{"compound": "Sr2Cr3As2O2", "space_group": "I-4m2", "method": "DFT (PBEsol)", "remark": "without LO-TO splitting", "highest zone-center phonon [cm-1]": 501}
{"compound": "tetragonal LaVO4", "space_group": "I41/amd", "method": "HSE06+BSE", "remark": "doubtful", "binding energy of the lowest direct exciton [eV]": 1.069, "energy of the lowest bright exciton [eV]": 3.956, "refractive index at 589 nm with excitons": 2.113}
{"compound": "Na2UO4", "space_group": "I4/mmm", "experiment": "Na2UO4 (α, Pbam): formation enthalpy = -1892.4 kJ/mol (298.15 K, solution calorimetry)", "method": "BLYP", "remark": "doubtful: it includes the strain energy of another functional's geometry", "formation energy [eV/atom]": -2.77}
{"compound": "Be4Si3CN8", "space_group": "C2", "system": "uniaxially strained by -3.6% along [001]", "method": "AM05", "computed band gap [eV]": 3.58}
{"compound": "K3Cs2ClI4", "space_group": "Immm", "method": "optB86b-vdW", "remark": "doubtful: it includes the strain energy of another functional's geometry", "energy of mixing from Cs5ClI4 and K5ClI4 in the Immm structure [meV/atom]": 15.10}
{"compound": "strontium carbonate", "space_group": "R3m", "experiment": "SrCO3 (strontianite, Pnma): formation enthalpy = -291.9 kcal/mol (298 K)", "method": "DFT (r2SCAN)", "formation energy [eV/atom]": -2.45}
{"compound": "Pb2GaFe3", "space_group": "P6/mmm", "method": "BEEF-vdW", "formation energy [eV/atom]": 0.27}
{"compound": "PdAg2Mg6", "space_group": "P-3m1", "method": "DFT (r2SCAN)", "volume [Å³/atom]": 18.7}